Relaxed structures from a DFT study of O3 adsorbed on Rh(111) precovered with 2.5 Me-amd per nm²

They can include metastable forms and reference structures, such as a clean host or a free molecule. Learned potentials proposed many of the starting structures, and made any amorphous part.

A slab (C16H36N8O3Rh100, net moment 0.7 μB), relaxed in rev-vdW-DF2 with the first 50 atoms held:
163
Lattice="13.4753 0 0 -6.7377 11.67 0 0 0 25" pbc="T T F"
Rh 0 1.556 6
Rh 2.695 1.556 6
Rh 5.39 1.556 6
Rh 8.085 1.556 6
Rh 10.78 1.556 6
Rh -1.347 3.89 6
Rh 1.348 3.89 6
Rh 4.043 3.89 6
Rh 6.738 3.89 6
Rh 9.433 3.89 6
Rh -2.695 6.224 6
Rh 0 6.224 6
Rh 2.695 6.224 6
Rh 5.39 6.224 6
Rh 8.085 6.224 6
Rh -4.043 8.558 6
Rh -1.347 8.558 6
Rh 1.348 8.558 6
Rh 4.043 8.558 6
Rh 6.738 8.558 6
Rh -5.39 10.892 6
Rh -2.695 10.892 6
Rh 0 10.892 6
Rh 2.695 10.892 6
Rh 5.39 10.892 6
Rh 1.348 0.778 8.2
Rh 4.043 0.778 8.2
Rh 6.738 0.778 8.2
Rh 9.433 0.778 8.2
Rh 12.128 0.778 8.2
Rh 0 3.112 8.2
Rh 2.695 3.112 8.2
Rh 5.39 3.112 8.2
Rh 8.085 3.112 8.2
Rh 10.78 3.112 8.2
Rh -1.347 5.446 8.2
Rh 1.348 5.446 8.2
Rh 4.043 5.446 8.2
Rh 6.738 5.446 8.2
Rh 9.433 5.446 8.2
Rh -2.695 7.78 8.2
Rh 0 7.78 8.2
Rh 2.695 7.78 8.2
Rh 5.39 7.78 8.2
Rh 8.085 7.78 8.2
Rh -4.043 10.114 8.2
Rh -1.347 10.114 8.2
Rh 1.348 10.114 8.2
Rh 4.043 10.114 8.2
Rh 6.738 10.114 8.2
Rh 1.349 2.336 10.344
Rh 8.086 4.667 10.344
Rh -0.001 9.335 10.346
Rh 5.391 9.336 10.346
Rh 2.697 0.004 10.373
Rh 4.046 2.348 10.37
Rh 6.746 2.323 10.37
Rh 9.419 2.325 10.373
Rh 12.123 2.339 10.374
Rh -2.678 4.653 10.374
Rh 0.004 4.669 10.378
Rh 2.708 4.659 10.371
Rh 5.393 4.667 10.378
Rh -4.037 7.008 10.351
Rh -1.328 6.994 10.377
Rh 1.347 6.993 10.374
Rh 4.056 6.997 10.377
Rh 6.726 6.997 10.375
Rh 2.692 9.347 10.379
Rh -5.392 9.352 10.382
Rh -2.695 9.351 10.379
Rh -6.725 11.666 10.374
Rh -1.361 11.666 10.375
Rh 1.346 11.668 10.377
Rh 4.032 11.665 10.382
Rh 0.011 1.562 12.506
Rh 2.696 1.578 12.507
Rh 5.389 1.555 12.498
Rh 10.805 1.565 12.51
Rh 1.361 3.878 12.509
Rh 6.762 3.887 12.501
Rh 9.426 3.9 12.511
Rh -2.726 6.233 12.517
Rh 2.679 6.24 12.505
Rh 8.094 6.217 12.512
Rh -4.05 8.521 12.518
Rh -1.352 8.55 12.514
Rh 1.338 8.561 12.509
Rh 4.042 8.563 12.512
Rh 6.736 8.554 12.515
Rh -0.019 10.875 12.507
Rh 5.399 10.889 12.51
Rh 8.095 1.552 12.64
Rh -1.346 3.899 12.64
Rh 4.046 3.904 12.638
Rh -0.017 6.218 12.648
Rh -5.379 10.887 12.646
Rh -2.703 10.882 12.642
Rh 5.38 6.22 12.653
Rh 2.694 10.903 12.656
N 8.133 1.412 14.676
N -1.312 4.051 14.66
N 4.087 4.051 14.663
N -0.064 6.017 14.668
N 5.303 6.04 14.679
N -5.197 10.949 14.668
N -2.867 10.898 14.673
N 2.6 11.084 14.693
H 3.252 2.131 14.76
H 11.344 2.126 14.778
H 6.751 2.981 14.769
H 1.367 7.532 14.831
H 6.637 7.65 14.802
H 3.465 9.183 14.821
H -0.795 10.598 14.77
H 6.191 10.836 14.771
C 8.788 0.451 15.338
C -0.784 5.09 15.317
C 4.633 5.075 15.328
C -4.033 10.987 15.327
C 7.468 2.469 15.433
C 3.401 3.005 15.421
C 11.486 3.009 15.429
C -1.627 10.861 15.446
C 0.604 7.045 15.462
C 5.98 7.067 15.469
C 3.22 10.027 15.488
C 7.044 10.997 15.452
H 8.178 3.234 15.8
H 2.407 3.32 15.784
H 10.485 3.335 15.766
H -0.098 7.83 15.8
H 5.348 0.176 15.891
H 5.269 7.772 15.936
H 0.173 0.302 15.95
H 4.161 10.356 15.965
H -1.659 10.099 16.244
H 7.016 10.196 16.214
H 6.894 2.07 16.288
H -1.377 2.695 16.291
H 3.999 2.665 16.285
H 1.112 6.61 16.339
H 6.616 6.626 16.256
H 2.539 9.648 16.272
C 8.919 0.532 16.843
C 4.495 5.135 16.83
C -1.003 5.242 16.8
C -4.063 11.134 16.83
H 1.927 0.215 17.122
H -1.885 4.688 17.134
H -1.15 6.3 17.056
H 9.889 0.141 17.172
H 8.836 1.563 17.199
O 0.725 2.29 17.151
H 3.546 4.698 17.168
H 4.541 6.166 17.194
H -3.096 11.448 17.232
H 5.312 4.575 17.32
H -4.335 10.178 17.309
H 1.398 11.607 17.343
H -0.126 4.866 17.358
O 1.374 2.734 18.241
O 1.702 4.025 18.214

A slab (C16H36N8O3Rh100), relaxed in rev-vdW-DF2 with the first 50 atoms held:
163
Lattice="13.4753 0 0 -6.7377 11.67 0 0 0 27.5" pbc="T T F"
Rh 0 1.556 6
Rh 2.695 1.556 6
Rh 5.39 1.556 6
Rh 8.085 1.556 6
Rh 10.78 1.556 6
Rh -1.347 3.89 6
Rh 1.348 3.89 6
Rh 4.043 3.89 6
Rh 6.738 3.89 6
Rh 9.433 3.89 6
Rh -2.695 6.224 6
Rh 0 6.224 6
Rh 2.695 6.224 6
Rh 5.39 6.224 6
Rh 8.085 6.224 6
Rh -4.043 8.558 6
Rh -1.347 8.558 6
Rh 1.348 8.558 6
Rh 4.043 8.558 6
Rh 6.738 8.558 6
Rh -5.39 10.892 6
Rh -2.695 10.892 6
Rh 0 10.892 6
Rh 2.695 10.892 6
Rh 5.39 10.892 6
Rh 1.348 0.778 8.2
Rh 4.043 0.778 8.2
Rh 6.738 0.778 8.2
Rh 9.433 0.778 8.2
Rh 12.128 0.778 8.2
Rh 0 3.112 8.2
Rh 2.695 3.112 8.2
Rh 5.39 3.112 8.2
Rh 8.085 3.112 8.2
Rh 10.78 3.112 8.2
Rh -1.347 5.446 8.2
Rh 1.348 5.446 8.2
Rh 4.043 5.446 8.2
Rh 6.738 5.446 8.2
Rh 9.433 5.446 8.2
Rh -2.695 7.78 8.2
Rh 0 7.78 8.2
Rh 2.695 7.78 8.2
Rh 5.39 7.78 8.2
Rh 8.085 7.78 8.2
Rh -4.043 10.114 8.2
Rh -1.347 10.114 8.2
Rh 1.348 10.114 8.2
Rh 4.043 10.114 8.2
Rh 6.738 10.114 8.2
Rh 1.349 2.335 10.342
Rh 8.087 4.667 10.345
Rh -0.001 9.336 10.346
Rh 5.391 9.336 10.347
Rh 2.697 0.003 10.373
Rh -1.352 2.343 10.379
Rh 4.047 2.349 10.376
Rh 6.748 2.323 10.373
Rh 9.42 2.325 10.374
Rh -2.677 4.655 10.377
Rh 0.003 4.667 10.372
Rh 2.709 4.66 10.368
Rh 5.393 4.665 10.376
Rh -4.036 7.008 10.355
Rh -1.33 6.993 10.378
Rh 1.345 6.991 10.377
Rh 4.055 6.996 10.376
Rh 6.725 6.995 10.38
Rh 2.693 9.347 10.376
Rh -5.391 9.353 10.384
Rh -2.696 9.351 10.378
Rh -6.724 11.665 10.376
Rh -1.361 11.666 10.377
Rh 1.346 11.667 10.378
Rh 4.032 11.665 10.381
Rh 0.011 1.56 12.507
Rh 2.694 1.576 12.508
Rh 5.391 1.556 12.505
Rh 10.805 1.565 12.51
Rh 1.36 3.879 12.501
Rh 6.759 3.886 12.503
Rh 9.429 3.901 12.512
Rh -2.724 6.233 12.523
Rh 2.683 6.239 12.506
Rh 8.095 6.217 12.517
Rh -4.05 8.522 12.52
Rh -1.353 8.549 12.513
Rh 1.337 8.561 12.508
Rh 4.041 8.562 12.51
Rh 6.736 8.555 12.518
Rh -0.018 10.877 12.509
Rh 5.399 10.889 12.512
Rh 8.098 1.55 12.645
Rh 4.043 3.899 12.647
Rh -0.01 6.221 12.646
Rh -2.7 10.884 12.643
Rh -1.343 3.897 12.651
Rh 5.383 6.22 12.655
Rh -5.378 10.889 12.661
Rh 2.697 10.901 12.656
N 8.174 1.412 14.681
N -1.215 4.032 14.678
N 4.074 4.066 14.682
N 0.004 6.016 14.672
N 5.297 6.053 14.687
N -2.85 10.886 14.675
N -5.178 10.964 14.69
N 2.597 11.059 14.694
H 2.683 2.503 14.801
H 10.868 2.479 14.83
H 6.846 3.024 14.802
H 0.767 7.956 14.829
H 6.104 7.978 14.815
H 3.389 9.125 14.812
H -0.797 10.478 14.772
H 6.214 10.822 14.816
C 8.817 0.441 15.341
C -0.491 4.955 15.322
C 4.749 5.018 15.337
C -4.007 10.994 15.339
C 7.578 2.505 15.445
C 0.72 7.034 15.433
C -1.608 10.817 15.441
C 3.412 3.015 15.454
C 11.62 2.979 15.463
C 5.965 7.095 15.462
C 3.192 9.98 15.481
C 7.07 11.016 15.484
H 1.763 6.731 15.65
H 5.428 0.137 15.837
H -1.135 2.21 15.796
H 4.129 2.248 15.805
H 8.329 3.255 15.759
H 6.97 6.78 15.8
H 0.178 0.337 15.947
H 4.155 10.272 15.939
H 7.038 2.142 16.337
H 2.857 3.411 16.321
H 11.101 3.387 16.348
H 5.369 7.413 16.335
H 2.512 9.629 16.277
H -1.674 10.098 16.275
H 7.062 10.252 16.281
H 0.208 7.28 16.379
C 8.961 0.541 16.844
C -0.222 4.794 16.801
C 4.901 4.923 16.841
C -3.997 11.143 16.844
H -0.211 3.741 17.104
H 0.751 5.218 17.072
H 1.889 0.055 17.214
H 9.077 1.585 17.158
H 4.874 3.881 17.177
H 5.851 5.36 17.168
H -3.083 11.64 17.188
H 3.096 11.657 17.203
H -4.041 10.156 17.335
H 8.073 0.137 17.359
H -0.987 5.308 17.408
H 4.09 5.459 17.362
O 0.918 2.664 19.257
O 0.599 0.466 19.489
O 0.755 1.636 20.06
